Calculations on the C_Se substitution with a neighbouring V_Se on the far side of free-standing 1L 2H-WSe<sub>2</sub> with rev-vdW-DF2 (remark: not checked against measurements) yield a binding energy for neutral pair from neutral constituents (energy released on pairing) of 1.10 eV.